Simulation summary

Q: What does DFT (PBEsol) give for Se-site Cl neighboring W-site Mo in 2H-WSe2 (P6_3/mmc) (2H phase, experimental lattice parameters, +1 charge state, Cs symmetry)?
A: The mean separation of the defect's chlorine atom from 2 neighbouring tungsten atoms is 2.443 Å.